According to DFT-PBE, Y2CoAu in Fm-3m has a theoretical density of 8.42 g/cm³, a decomposition energy (negative if stable) of 107 meV/atom, an atomisation energy per atom of 4.56 eV/atom and an electronic DOS g(E_F) of 0.71 per eV per atom.
At the r2SCAN+rVV10 level, Al1 Cl6 Y1 in Cc shows a net magnetization of 0.00 μB/atom.
According to hybrid DFT (HSE06), Na3 O3 Y1 in Pm3̄m has a calculated band-gap energy of 3.19 eV.
At the r2SCAN+rVV10 level, Se3 Sr1 Zr1 in R3̄ shows a theoretical density of 4.80 g/cm³ and an atomisation energy per atom of 5.03 eV/atom.
According to DFT (r2SCAN), Cu2ZnO3 in F222 has a largest atom-resolved magnetic moment of 0.61 μB, a μ_0M_s of 0.00 T and a lowest energy among non-FM spin configurations, referenced to FM of -26 meV per magnetic atom.
At the r2SCAN+rVV10 level, O1 S1 Zr1 in P2₁3 (spin polarization neglected) shows a rigidity modulus of 59.2 GPa and a modulus of elasticity of 157 GPa.
According to DFT (r2SCAN), Gd2 La1 Pt2 in R3̄ has a rigidity modulus of 18 GPa and a modulus of elasticity of 49 GPa.
According to DFT (r2SCAN), NbMn6Ge6 in Immm has a volume of 14.0 Å³ per atom.
At the DFT (r2SCAN) level, LiTcAs in P4/nmm (remark: the magnetic order is undecided) shows a largest atom-resolved magnetic moment of 0.75 μB, a μ_0M_s of 0.00 T, an absolute spin polarisation at the Fermi level of 0.0 % and a lowest energy among non-FM spin configurations, referenced to FM of -1 meV per magnetic atom.
According to DFT-PBE, ordered GeTe₀.₅S₀.₅ in R3m has a formation energy of -0.12 eV/atom.
At the r2SCAN+rVV10 level, Cl4 Ga1 I3 Tc1 in P2₁/m shows a net magnetization of 0.00 μB/atom.
According to DFT (r2SCAN), Eu1 N4 Nb1 Zr2 in P6₃/mmc (remark: the magnetic order is undecided) has a largest atom-resolved magnetic moment of 6.57 μB, a μ_0M_s of 0.82 T, an absolute spin polarisation at the Fermi level of 23 % and a lowest energy among non-FM spin configurations, referenced to FM of 3 meV per magnetic atom.
According to hybrid DFT (HSE06), F3 Pb1 Rb1 in R3̄ has a calculated band-gap energy of 5.47 eV.
At the DFT-PBE level, Mn1 Sb2 Ta1 in P3̄m1 shows an anisotropy field μ0H_A (PBE) of -28.5 T, a magnetic hardness parameter κ (PBE) of 0.00, a PBE-calculated bound on the magnetic energy product BH of 0 kJ/m³ and a μ_0M (PBE) of 0.48 T.
At the DFT (r2SCAN) level, Ag1 Al2 La2 Si1 in C2/m shows a theoretical density of 5.98 g/cm³, an atomisation energy per atom of 4.24 eV/atom and an electronic DOS g(E_F) of 0.542 per eV per atom.
At the DFT (r2SCAN) level, Co1 Fe1 Mo2 N4 in P2₁/m shows a calculated band-gap energy of 0.00 eV.